Calculated properties

tetraboron carbide (space group Cm), cobalt interstitial by r2SCAN meta-GGA (remark: a lower state may be missing) → local moment on the Co atom (charge 0, in its PAW sphere) 0.69 μB
Rh self-diffusion along the coincidence interface of Rh(111) with two sheets of graphene, matched at 13:16 surface cells, rotated by 13.9°, graphene strained by -1.6% and -1.6% by RPBE+D4 (remark: the same calculation in r2SCAN missed its lab check; an idealized interface; its dispersion energy is unsure) → activation energy including any defect formation (along [-101]) 2.64 eV, activation energy including any defect formation (along [1-21]) 2.64 eV, activation energy in the easiest direction minus the bulk's -2.04 eV
SiMe2Cl2 adsorbed on bare NiAl(110), coverage 1.08 per nm², reacted: split into SiC2H6Cl (on Al and Ni) and Cl (on Al and Ni), 1 Si-Cl bond opened by vdW-DF2 (remark: the same calculation in r2SCAN+rVV10 missed its lab check; other products may be lower) → reactive adsorption energy from the gas (negative if exothermic) -0.47 eV
Si(001)-2×1 with all other surface sites capped by H, gain peak (mostly the symmetric Si-H stretch of SiH3 bonded to Si) in the infrared difference spectrum (after less before, reacting groups only, field normal to the surface, 20 cm-1 line width) of the step Si2H6(g) → SiH3* + SiH3* (at the two atoms of one dimer (bare Si and bare Si)), 2.4 nm² surface cell by r²SCAN+rVV10 (remark: the product may have lower forms) → harmonic wavenumber 2199 cm-1
monoclinic zirconium oxide (space group P2_1/c), nitrogen interstitial, charge 0, spin 1/2, about C1 symmetry, nucleus: Zr with 7 O at 2.10 to 2.32 Å and 1 N at 2.20 Å, 2.2 Å from the atom with the most spin by DD-PBE0 on HSE06 geometries (remark: this charge is never the stable one; the isotropic part is numerically unsure by about 3 MHz; the isotropic part lacks core polarization) → isotropic ⁹¹Zr hyperfine coupling a 5.18 MHz
AlMe2Cl adsorbed on α-cristobalite SiO2(101) with 4.9 single silanols per nm², coverage 0.61 per nm², intact by r²SCAN+rVV10 → net Bader charge on the adsorbate 0.07 e, vacuum level shift on adsorption 0.25 eV
fluorinated bixbyite Y2O3(111), with 3.1 F per nm², reaction Y(CH3)* + 2 F* → Y vacancy + YF2(CH3)(g) at a top Y atom (originally bonded to 3 O and 3 F), 1.94 nm² cell by HSE06-D3(BJ)//r²SCAN+rVV10 (remark: not checked against measurements) → desorption energy of the etch product 8.28 eV
nitrogen vacancy near the interface of silicon (111) with Si3N4, 2.9 Å from interface 2 in a-Si3N4, coordinated by 3 Si by HISS (remark: one site in one model; includes a wider rearrangement of the stack; the same calculation in HSE06 missed its lab check) → effective correlation energy U (charge 0) -2.14 eV
hydroxylated β-Ga2O3(010), with 5.8 terminal OH and 5.8 bridging OH per nm², reaction O-H* + SnCl4 → O-SnCl3* + HCl (first ligand exchange), 1.37 nm² cell by r²SCAN+rVV10 (remark: the saddle covers only part of the step) → Bader charge of the reacting O atom at the transition state -1.27 e, Bader charge of the reacting H atom at the transition state 0.57 e, Bader charge of the reacting Sn atom at the transition state 2.29 e, Bader charge of the reacting Cl atom at the transition state -0.70 e
combined attack of HF and H3O⁺ on a Si(CH2SiH3)(OH)2-NHSiH3 cluster representing SiCN with Si–N bond rupture in aqueous medium, reactants plus 3 explicit H2O, preformed etchant complex conc. 1 M, associative mechanism by PBE0-D3(BJ)/SMD//B3LYP-D4 (remark: this method missed its lab check) → Gibbs energy of the reactant complex relative to the separated reactants (25 °C) 12.7 kJ/mol, Gibbs energy of the first transition state relative to the separated reactants (Si-F forms, 25 °C) 28.0 kJ/mol, Gibbs energy of the intermediate relative to the separated reactants (adduct, 25 °C) -6.9 kJ/mol, Gibbs energy of the second transition state relative to the separated reactants (Si-N breaks, 25 °C) 0.2 kJ/mol, Gibbs energy of the product complex relative to the separated reactants (25 °C) -68.1 kJ/mol
zirconium trialuminide (space group I4/mmm), (101) slab, outer planes as cut: Al/Zr/Al/Zr at depths of 0.0/0.5/1.0/1.4 Å, axes: 4.0 × 4.0 × 17.3 Å by optB88-vdW//rev-vdW-DF2 (remark: not checked against measurements) → work function 4.31 eV; vs lab value: ZrAl3 (phase not stated): work function = 3.31 eV (1400 K, approximate)
Ru(0001)-(2×2) with 0.25 ML of O in hcp sites, surface Ru atom (bonded to O and 9 Ru, and to C of the adsorbate; 1.0 Å below the adsorbate-free surface's top heavy atom; one of 2 alike) beside the adsorbed product of the step ZnEt2 → ZnEt* + Et*, surface coverage 0.99 nm⁻² by r²SCAN on r²SCAN+rVV10 geometries (remark: the product may have lower forms) → Bader charge of Ru (ground state) 0.32 e, Bader charge of Ru (with the core hole, counting its charge) -0.01 e, range of the initial-state Ru 3d5/2 shifts over the like atoms (highest less lowest) 0.06 eV
hydroxylated monoclinic HfO2(-111), with 2.3 terminal OH and 2.3 bridging OH per nm², N atom (bonded to 2 C and Hf; one of 2 alike) of intact adsorbed Hf(NMe2)4, coverage 0.76 per nm² by r²SCAN+rVV10 (remark: at best metastable, as a reacted form is lower) → shortest bond length N-C 1.44 Å, longest bond length N-C 1.45 Å, bond length N-Hf 2.06 Å, height above the adsorbate-free surface's top heavy atom 3.1 Å
clean Cu(111), RuO4 adsorbed on a full inhibitor layer of 1,3-dimethylimidazol-2-ylidene (bound by IMe → C5H7N2* + ½ H2; 3.4 per nm²), surface cell area 1.48 nm² by optB88-vdW//r²SCAN+rVV10 (remark: not checked against measurements; the inhibitors move aside, over an unknown barrier) → molecular adsorption energy (negative if bound) -2.62 eV
gas-phase ion-pair formation e⁻ + GeH3Ph → GeH3⁻ + Ph⁺ + e⁻ by PBE0-D3(BJ)//ωB97X-D3(BJ) (remark: not checked against measurements) → thermochemical threshold energy at 0 K 10.29 eV
amorphous In-Ga-Zn-O (In:Ga:Zn = 2:2:1), O atom (neighbours Ga at 1.87 Å (which has 4 O), In at 2.12 Å (5 O), In at 2.15 Å (5 O)), undefected host, quenched structure no. 2, broadening width 1 eV, energies corrected to reproduce the experimental peak in ZnO by LAK with a full core hole on r²SCAN geometries (remark: not checked against measurements; a learned potential made the glass) → peak cross-section of the O K-edge absorption (1st of 4 peaks) 1.10 Mb, peak cross-section of the O K-edge absorption (2nd of 4 peaks) 0.58 Mb, peak cross-section of the O K-edge absorption (3rd of 4 peaks) 0.68 Mb, peak cross-section of the O K-edge absorption (4th of 4 peaks) 0.43 Mb
wurtzite AlN alloyed with Ca and Zr at 12.5% and 12.5% of the cation sites, respectively, fully relaxed Al36Ca6Zr6N48 supercell, one special quasi-random structure by r²SCAN+rVV10 → density 3.593 g/cm³, effective polar phonon frequency (perpendicular to c) 579 cm-1, effective polar phonon frequency (along c) 495 cm-1
InGaZnO4 (space group P2/m), Ir on Ga's site, Ga and Zn ordered in rows, charge +1, spin 1/2, about Cs symmetry, nucleus: Ga with 5 O at 1.89 to 2.23 Å, 3.16 Å from the atom with the most spin by DD-PBE0 on HSE06 geometries (remark: the isotropic part lacks core polarization) → isotropic ⁶⁹Ga hyperfine coupling a -10.7 MHz, axial ⁶⁹Ga hyperfine coupling b (A∥ = a + 2b) 0.33 MHz
metallic silver (space group Fm-3m), F–vacancy complex, vacancy creation plus F insertion from a F2 gas reservoir, F–Ag coordination number 12 by r2SCAN meta-GGA (remark: not checked against measurements) → solution energy (without zero-point energy) -1.73 eV
gas-phase reaction SiH3(tBu) → SiH4 + Me2C=CH2 by ωB97M(2)//PBE0-D3(BJ) (remark: not checked against measurements) → activation enthalpy at 298 K (one step) 367.3 kJ/mol
MgF2(110) slab, ligand transfer F* + Hacac → acac* + HF, which hands acac to a top Mg atom (originally bonded to 5 F), 1.58 nm² supercell by RPBE//r²SCAN+rVV10 (remark: r2SCAN+rVV10 missed its lab check on barriers; a lower path may exist; no saddle was found; the product has a lower form) → activation barrier (from the adsorbed state) 1.71 eV
gas-phase reaction Co(EtCp)2 → Co + [CH3][CH2][C]1[CH][CH][CH][CH]1[CH]1[CH][CH][CH][C]1[CH2][CH3] by r²SCAN+rVV10//PBE0-D3(BJ) (remark: not checked against measurements; a ground state's spin is unsure) → reaction enthalpy at 298 K 491.1 kJ/mol
P21/c HfO2 with 3.12% of the cations replaced by Ti, fully relaxed Hf31TiO64 supercell, one special quasi-random structure by HSE06 hybrid DFT (remark: not checked against measurements) → calculated band gap (counting any defect levels) 4.69 eV
HF2⁻-mediated cleavage of the Si–O bond of SiF2-O in cyclic SiF2O(SiH2O)2, a molecular model of strained SiO2, in water, 3 additional explicit water molecules, 1 M etchant, associative mechanism by ωB97M-V/SMD//B3LYP-D4 (remark: this method missed its lab check) → electronic energy of the reactant complex relative to the separated reactants -43.5 kJ/mol, electronic energy of the first transition state relative to the separated reactants (Si-F forms) -39.2 kJ/mol, electronic energy of the first intermediate relative to the separated reactants (adduct) -60.5 kJ/mol, electronic energy of the second transition state relative to the separated reactants (Si-O forms and H transfer) -47.5 kJ/mol, electronic energy of the second intermediate relative to the separated reactants (adduct) -74.7 kJ/mol, electronic energy of the third transition state relative to the separated reactants (2 H transfers) -53.8 kJ/mol